When La2Ir3Ga (space group R-3m) is calculated with r2SCAN, the field gradient Vzz (Ir) is 26.8 ×10²¹ V/m² and the field gradient's asymmetry (Ir) is 0.66.